Relaxed structures from a DFT study of these cases:
- the reaction [C2H6ClSi]* + Hf(NMe2)4 → NMe2* + [C2H6ClSi]Hf(NMe2)3* (Hf(NMe2)4 = tetrakis(dimethylamido)hafnium) at a full inhibitor layer of chlorotrimethylsilane (bound by SiMe3Cl → SiC3H8Cl* + ½ H2; 2.5 per nm²) on bare Ru(0001)
- the reaction Hf(NMe2)4 → C8H23HfN4* + H* (by C-H scission; Hf(NMe2)4 = tetrakis(dimethylamido)hafnium) at a full inhibitor layer of chlorotrimethylsilane (bound by SiMe3Cl → SiC3H8Cl* + ½ H2; 2.5 per nm²) on bare Ru(0001)
- the reaction Hf(NMe2)4 → Hf(NMe2)3* + NMe2* (Hf(NMe2)4 = tetrakis(dimethylamido)hafnium) at a full inhibitor layer of chlorotrimethylsilane (bound by SiMe3Cl → SiC3H8Cl* + ½ H2; 2.5 per nm²) on bare Ru(0001)
- tetrakis(dimethylamido)hafnium adsorbed on a full inhibitor layer of chlorotrimethylsilane (bound by SiMe3Cl → SiC3H8Cl* + ½ H2; 2.5 per nm²), less one molecule per cell, on bare Ru(0001)
- the reaction Hf(NMe2)4 → C8H23HfN4* + H* (by C-H scission; Hf(NMe2)4 = tetrakis(dimethylamido)hafnium) at a full inhibitor layer of chlorotrimethylsilane (bound by SiMe3Cl → SiC3H8Cl* + ½ H2; 2.5 per nm²), less one molecule per cell, on bare Ru(0001)
- the reaction Hf(NMe2)4 → Hf(NMe2)3* + NMe2* (Hf(NMe2)4 = tetrakis(dimethylamido)hafnium) at a full inhibitor layer of chlorotrimethylsilane (bound by SiMe3Cl → SiC3H8Cl* + ½ H2; 2.5 per nm²), less one molecule per cell, on bare Ru(0001)
- the reaction [Cl]* + Hf(NMe2)4 → NMe2* + [Cl]Hf(NMe2)3 (Hf(NMe2)4 = tetrakis(dimethylamido)hafnium) at a full inhibitor layer of chlorotrimethylsilane (bound by SiMe3Cl → SiC3H8Cl* + ½ H2; 2.5 per nm²), less one molecule per cell, on bare Ru(0001)

They can include metastable forms and reference structures, such as a clean host or a free molecule. Learned potentials proposed many of the starting structures, and made any amorphous part.

A slab (C17Cl3H48HfN4Ru100Si3), relaxed in r2SCAN+rVV10 with the first 50 atoms held:
176
Lattice="13.485 0 0 -6.7425 11.6784 0 0 0 27.5" pbc="T T F"
Ru 0 1.557 6
Ru 2.697 1.557 6
Ru 5.394 1.557 6
Ru 8.091 1.557 6
Ru 10.788 1.557 6
Ru -1.349 3.893 6
Ru 1.348 3.893 6
Ru 4.045 3.893 6
Ru 6.742 3.893 6
Ru 9.439 3.893 6
Ru -2.697 6.229 6
Ru 0 6.229 6
Ru 2.697 6.229 6
Ru 5.394 6.229 6
Ru 8.091 6.229 6
Ru -4.046 8.564 6
Ru -1.349 8.564 6
Ru 1.348 8.564 6
Ru 4.045 8.564 6
Ru 6.742 8.564 6
Ru -5.394 10.9 6
Ru -2.697 10.9 6
Ru 0 10.9 6
Ru 2.697 10.9 6
Ru 5.394 10.9 6
Ru 1.348 0.779 8.126
Ru 4.045 0.779 8.126
Ru 6.742 0.779 8.126
Ru 9.439 0.779 8.126
Ru 12.136 0.779 8.126
Ru 0 3.114 8.126
Ru 2.697 3.114 8.126
Ru 5.394 3.114 8.126
Ru 8.091 3.114 8.126
Ru 10.788 3.114 8.126
Ru -1.349 5.45 8.126
Ru 1.348 5.45 8.126
Ru 4.045 5.45 8.126
Ru 6.742 5.45 8.126
Ru 9.439 5.45 8.126
Ru -2.697 7.786 8.126
Ru 0 7.786 8.126
Ru 2.697 7.786 8.126
Ru 5.394 7.786 8.126
Ru 8.091 7.786 8.126
Ru -4.046 10.121 8.126
Ru -1.349 10.121 8.126
Ru 1.348 10.121 8.126
Ru 4.045 10.121 8.126
Ru 6.742 10.121 8.126
Ru 5.381 1.548 10.234
Ru -0.012 1.565 10.198
Ru 1.327 3.895 10.21
Ru 9.437 3.878 10.22
Ru -2.685 6.242 10.237
Ru 8.095 6.229 10.236
Ru -1.355 8.559 10.237
Ru 1.352 8.562 10.218
Ru 4.047 8.563 10.201
Ru 6.736 8.557 10.24
Ru -5.389 10.889 10.238
Ru 0.004 10.91 10.242
Ru 2.71 1.545 10.262
Ru 8.097 1.547 10.257
Ru 10.8 1.547 10.29
Ru -1.341 3.895 10.265
Ru 4.05 3.894 10.252
Ru 6.745 3.891 10.259
Ru -0.01 6.211 10.286
Ru 2.685 6.235 10.262
Ru 5.395 6.251 10.255
Ru -4.027 8.559 10.25
Ru -2.702 10.905 10.255
Ru 2.717 10.906 10.263
Ru 5.399 10.909 10.278
Ru 1.374 0.74 12.297
Ru 6.709 0.806 12.294
Ru 2.699 3.112 12.281
Ru 5.393 3.084 12.298
Ru 8.118 3.12 12.286
Ru 10.774 3.132 12.294
Ru 4.06 5.435 12.343
Ru 9.435 5.429 12.267
Ru 6.716 5.461 12.307
Ru 5.444 7.749 12.327
Ru -2.719 7.788 12.305
Ru 0.002 7.792 12.286
Ru 2.728 7.779 12.287
Ru 8.127 7.825 12.344
Ru -4.016 10.142 12.282
Ru -1.347 10.09 12.298
Ru 1.343 10.095 12.263
Ru 4.066 10.056 12.341
Ru 6.78 10.101 12.279
Ru 4.072 0.779 12.396
Ru 9.425 0.798 12.366
Ru 0.015 3.103 12.44
Ru 1.331 5.434 12.436
Ru -1.449 5.454 12.441
Ru 12.116 0.746 12.5
H 8.216 4.726 13.372
C 0.013 1.531 13.753
C 1.319 3.914 13.793
H 1.034 0.87 13.997
H 2.352 3.304 14.02
C 5.258 1.527 14.071
H 8.5 1.032 14.186
H 6.316 1.107 14.218
H 5.426 2.66 14.197
H 4.679 4.807 14.228
Si 2.518 6.482 14.236
C 6.449 7.152 14.176
Cl 0.061 9.43 14.227
H 6.532 6.064 14.397
N 7.713 7.796 14.43
Si 11.033 0.178 14.505
H 10.683 3.406 14.492
H 6.854 9.751 14.464
N -2.001 5.376 14.621
H -0.124 1.776 14.808
H 5.641 7.533 14.815
Cl 3.999 9.679 14.821
C 9.255 0.695 14.943
H 1.028 3.955 14.851
C 3.941 5.36 14.857
Hf 9.485 6.507 14.908
C 7.552 9.097 15.045
H 8.682 3.374 15.093
H -1.14 3.505 15.123
C -2.111 4.008 15.117
H -4.976 9.608 15.115
H -0.872 7.075 15.153
H -2.68 9.251 15.178
H -0.002 5.552 15.283
H -4.149 11.487 15.298
H 3.452 4.569 15.425
C -0.969 6.029 15.435
H 4.546 5.955 15.543
H 2.04 11.532 15.453
H 9.341 1.543 15.623
H 2.191 1.47 15.741
H 7.049 3.618 15.712
Si 4.612 1.137 15.809
C 8.113 3.807 15.914
C 1.979 7.08 15.947
H 1.132 7.761 15.94
C 2.838 0.624 15.979
N 8.38 5.22 16.028
H 7.107 9.008 16.047
H 10.959 3.984 16.139
H 12.881 0.026 16.212
C 11.882 0.466 16.173
C -2.653 8.939 16.231
H -0.692 10.81 16.157
H 11.965 1.531 16.406
H 2.834 7.6 16.389
N -3.304 7.668 16.426
H -1.219 5.972 16.504
H -1.596 8.888 16.531
H 1.751 6.223 16.587
C 5.834 0.054 16.692
H 6.769 0.608 16.803
H 8.365 3.272 16.844
H 6.445 5.634 16.777
H -3.125 9.729 16.834
H 11.268 0.001 16.949
H 2.64 0.322 17.011
Cl 4.675 2.882 16.991
C 7.5 5.811 17.029
H 7.656 6.888 17.11
H -1.275 11.486 17.691
C -3.219 7.282 17.821
H 7.674 5.369 18.02
H -3.6 6.272 17.976
H -2.175 7.305 18.166
H -3.784 7.97 18.467

A slab (C17Cl3H48HfN4Ru100Si3), relaxed in r2SCAN+rVV10 with the first 50 atoms held:
176
Lattice="13.485 0 0 -6.7425 11.6784 0 0 0 27.5" pbc="T T F"
Ru 0 1.557 6
Ru 2.697 1.557 6
Ru 5.394 1.557 6
Ru 8.091 1.557 6
Ru 10.788 1.557 6
Ru -1.349 3.893 6
Ru 1.348 3.893 6
Ru 4.045 3.893 6
Ru 6.742 3.893 6
Ru 9.439 3.893 6
Ru -2.697 6.229 6
Ru 0 6.229 6
Ru 2.697 6.229 6
Ru 5.394 6.229 6
Ru 8.091 6.229 6
Ru -4.046 8.564 6
Ru -1.349 8.564 6
Ru 1.348 8.564 6
Ru 4.045 8.564 6
Ru 6.742 8.564 6
Ru -5.394 10.9 6
Ru -2.697 10.9 6
Ru 0 10.9 6
Ru 2.697 10.9 6
Ru 5.394 10.9 6
Ru 1.348 0.779 8.126
Ru 4.045 0.779 8.126
Ru 6.742 0.779 8.126
Ru 9.439 0.779 8.126
Ru 12.136 0.779 8.126
Ru 0 3.114 8.126
Ru 2.697 3.114 8.126
Ru 5.394 3.114 8.126
Ru 8.091 3.114 8.126
Ru 10.788 3.114 8.126
Ru -1.349 5.45 8.126
Ru 1.348 5.45 8.126
Ru 4.045 5.45 8.126
Ru 6.742 5.45 8.126
Ru 9.439 5.45 8.126
Ru -2.697 7.786 8.126
Ru 0 7.786 8.126
Ru 2.697 7.786 8.126
Ru 5.394 7.786 8.126
Ru 8.091 7.786 8.126
Ru -4.046 10.121 8.126
Ru -1.349 10.121 8.126
Ru 1.348 10.121 8.126
Ru 4.045 10.121 8.126
Ru 6.742 10.121 8.126
Ru 5.381 1.548 10.234
Ru -0.011 1.565 10.198
Ru 1.327 3.895 10.209
Ru 9.437 3.878 10.22
Ru -2.686 6.241 10.236
Ru 8.095 6.229 10.237
Ru -1.354 8.559 10.237
Ru 1.352 8.562 10.218
Ru 4.047 8.563 10.199
Ru 6.737 8.557 10.24
Ru -5.389 10.889 10.238
Ru 0.004 10.91 10.242
Ru 2.71 1.545 10.263
Ru 8.096 1.547 10.257
Ru 10.8 1.547 10.291
Ru -1.342 3.895 10.265
Ru 4.049 3.894 10.253
Ru 6.745 3.889 10.26
Ru -0.011 6.21 10.286
Ru 2.685 6.234 10.262
Ru 5.394 6.251 10.255
Ru -4.027 8.559 10.25
Ru -2.702 10.904 10.254
Ru 2.716 10.906 10.263
Ru 5.399 10.91 10.278
Ru 1.374 0.741 12.297
Ru 6.709 0.806 12.294
Ru 2.698 3.112 12.281
Ru 5.394 3.084 12.298
Ru 8.116 3.123 12.287
Ru 10.775 3.131 12.294
Ru 4.06 5.435 12.345
Ru 9.435 5.43 12.268
Ru 6.716 5.457 12.308
Ru -2.719 7.788 12.303
Ru 0.002 7.792 12.286
Ru 2.729 7.779 12.286
Ru 5.444 7.751 12.328
Ru 8.127 7.825 12.343
Ru -4.016 10.142 12.281
Ru -1.347 10.09 12.298
Ru 1.342 10.095 12.263
Ru 4.066 10.056 12.34
Ru 6.779 10.1 12.28
Ru 4.07 0.778 12.396
Ru 9.425 0.798 12.367
Ru 0.015 3.103 12.44
Ru 1.33 5.434 12.436
Ru -1.449 5.454 12.439
Ru 12.116 0.746 12.499
H 8.214 4.722 13.371
C 0.011 1.532 13.754
C 1.317 3.915 13.794
H 1.032 0.872 13.997
H 2.349 3.305 14.021
C 5.256 1.526 14.071
H 8.496 1.029 14.183
H 6.314 1.108 14.219
H 5.421 2.659 14.198
H 4.679 4.807 14.23
Si 2.516 6.482 14.235
C 6.446 7.156 14.178
Cl 0.063 9.432 14.227
H 6.527 6.07 14.402
N 7.712 7.797 14.431
Si 11.032 0.177 14.504
H 10.686 3.407 14.497
H 6.853 9.752 14.461
N -2.005 5.381 14.618
H -0.127 1.777 14.809
H 5.636 7.542 14.812
Cl 4.001 9.678 14.82
C 9.251 0.69 14.939
H 1.026 3.957 14.852
C 3.939 5.361 14.858
Hf 9.473 6.502 14.914
C 7.555 9.101 15.04
H 8.689 3.367 15.095
H -1.138 3.515 15.129
C -2.111 4.014 15.12
H -0.882 7.085 15.142
H -4.972 9.612 15.099
H -2.673 9.222 15.171
H -0.007 5.564 15.278
H -4.157 11.492 15.297
H 3.45 4.569 15.427
C -0.976 6.04 15.429
H 2.038 11.525 15.446
H 4.544 5.957 15.544
H 9.337 1.536 15.622
H 2.188 1.474 15.747
H 7.056 3.593 15.719
Si 4.609 1.135 15.809
C 8.118 3.794 15.917
C 1.977 7.079 15.946
H 1.128 7.757 15.94
C 2.834 0.625 15.981
N 8.37 5.21 16.028
H 7.118 9.017 16.046
H 10.958 3.993 16.141
H 12.876 0.029 16.213
C 11.877 0.468 16.173
C -2.655 8.924 16.228
H -0.709 10.798 16.16
H 11.959 1.533 16.405
H 2.83 7.601 16.388
N -3.316 7.66 16.435
H -1.225 5.988 16.499
H -1.6 8.868 16.535
H 1.751 6.221 16.587
C 5.825 0.045 16.692
H 6.765 0.593 16.799
H 8.38 3.263 16.847
H 6.43 5.606 16.77
H -3.124 9.726 16.818
H 11.263 0.002 16.948
H 2.637 0.32 17.012
Cl 4.677 2.879 16.991
C 7.482 5.797 17.023
H 7.624 6.878 17.097
H -1.284 11.484 17.692
C -3.244 7.287 17.834
H 7.659 5.366 18.018
H 9.847 6.285 17.997
H -2.201 7.301 18.184
H -3.803 7.991 18.469
